Ta₂ScY₅O₁₄ (space group C2/m, #12) was studied in PBE (remark: doubtful), where its electron effective mass equals 2.32 m_e. Within r2SCAN, Pt₃Pd (space group Pm-3m, #221) (remark: doubtful) is found to have a mean Fermi speed of 2.971 10⁵ m/s. TaWCrN3 (space group P3m1) was studied in LDA (remark: doubtful: the result may owe much to the strain of another method's geometry), where its net magnetic moment μ equals 0.27 Bohr magnetons per atom. Mo₅W₃N₈ (space group Cm, #8) was studied in PET-OMat-S (machine-learned potential), where its V/N equals 10.2 Å³ per atom. LiO (dilithium peroxide) (space group P4₂/mmc, #131) was studied in PBE, where its near-Fermi-level density of states (DOS, window half-width ≈ 0.2 eV) equals 0.383 states/eV per atom and its mean Fermi speed equals 4.334 10⁵ m/s. LaKSiS₄ (space group P2₁/m, #11) (-1.2% biaxial strain in the (001) plane) was studied in PET-OMat-S (machine-learned potential), where its V/N equals 26.4 Å³ per atom. Ru₃Mn (space group P6₃/mmc, #194) was studied in RPBE, where its near-Fermi-level density of states (DOS, window half-width ≈ 0.2 eV) equals 0.931 states/eV per atom. Ni₂PtMn (space group Pmm2, #25) (-0.8% biaxial strain in the (010) plane) was studied in PBE, where its V/N equals 12.6 Å³ per atom. Within PBE, Sc₂CN (space group R-3m, #166) is found to have a lowest zone-center optical phonon frequency (negative if imaginary) of 210.9 cm^-1. Fe2CoPd (space group Cmmm) was studied in MACE-MPA-0 (machine-learned potential), where its lowest zone-center optical phonon frequency (negative if imaginary) equals 85.58 cm^-1. Within PBEsol, a sheet of NbMoS4 (+3% uniaxial strain in its plane, at right angles to a shortest lattice vector, other dimensions held) is found to have an average nearest-neighbor distance of 2.419 Å, a thickness between the outermost atoms of 3.083 Å, a min. Mo–1NN distance of 2.410 Å and a maximum first-shell bond length around molybdenum of 2.422 Å. Within r2SCAN, Al₃As₂Sb (space group I-4m2, #119) is found to have a single-crystal elastic constant C33 of 104.9 GPa, a single-crystal elastic constant C44 of 51.14 GPa, a VRH Poisson's ratio of 0.256, a Vickers hardness (empirical model) of 6.052 GPa, a polycrystalline longitudinal elastic wave velocity vl of 5.591 km/s and a transverse sound velocity vt of the polycrystalline aggregate of 3.203 km/s.